{"compound": "CCHCCHC adsorbed on Ru(0001)", "method": "rev-vdW-DF2", "shortest C–Ru bond length between adsorbate and surface [Å]": 2.00, "C–C bond distance in the adsorbate [Å]": 1.47, "d(C–H) in the adsorbate [Å]": 1.10}